DFT results

hexagonal BaTiO3 (P63/mmc), V substituting for Ti (site 1 of 2), 1 in 6 by DD-PBE0 -> M_tot per cell 1 Bohr magnetons, maximum local spin moment 0.942 Bohr magnetons
kesterite Cu2ZnGeS4, Co(Ge), 1 out of 5 by vdW-DF2 -> M_tot per cell 0.998 Bohr magnetons, maximum local spin moment 1.372 Bohr magnetons
ordered MoS0.5Te1.5 (P-6m2, no. 187), neutral S(i), supercell size: 48 atoms by rVV10 (remark: doubtful) -> M_tot per cell 0.285 Bohr magnetons, maximum local spin moment 0.084 Bohr magnetons
LuVO4 (C2/c, no. 15), In(V), 1 out of 4 by r2SCAN+D3(BJ)-ATM -> M_tot per cell 2 Bohr magnetons, maximum local spin moment 0.617 Bohr magnetons
CaAl2O4 (P2_1/m, no. 11), P(O) (site 2 of 4), P doping level: 3.12% by r2SCAN -> M_tot per cell 1 Bohr magnetons, maximum local spin moment 0.393 Bohr magnetons
Mg6CdZnS8 (P4/mmm), neutral Mg vacancy (site 2 of 3), 32-atom cell by PBEsol (remark: doubtful: the moment doesn't fit the electron count, so bands are partly filled on this k-mesh) -> M_tot per cell 1.455 Bohr magnetons, maximum local spin moment 0.144 Bohr magnetons
CaTi2O4-type MgAl2O4, Cd(Al), 1 out of 20 by r2SCAN+rVV10 -> M_tot per cell 1 Bohr magnetons, maximum local spin moment 0.283 Bohr magnetons
GeS2 (Fdd2), Fe substituting for Ge (site 1 of 2), 1 in 12 by PBEsol (remark: doubtful: it relaxed to a cell whose proportions differ from the given one's by over 8%) -> M_tot per cell 4 Bohr magnetons, maximum local spin moment 2.733 Bohr magnetons
TiMoSTe3 (P3m1, no. 156), Ta(Ti), 1 out of 4 by rVV10 -> M_tot per cell 0.975 Bohr magnetons, maximum local spin moment 0.179 Bohr magnetons
SrIrZnO5 (C2/c, no. 15), neutral Sr(Zn), supercell size: 32 atoms by HSEsol -> M_tot per cell 12 Bohr magnetons, maximum local spin moment 1.323 Bohr magnetons
Ga2PbBr6 (R3), Sn substituting for Ga (site 1 of 2), 1 in 8 by TM -> M_tot per cell 1 Bohr magnetons, maximum local spin moment 0.288 Bohr magnetons
Al8P5Sb3 (Amm2), neutral P vacancy (site 1 of 4), 32-atom cell by mTASK -> M_tot per cell 0.998 Bohr magnetons, maximum local spin moment 0.122 Bohr magnetons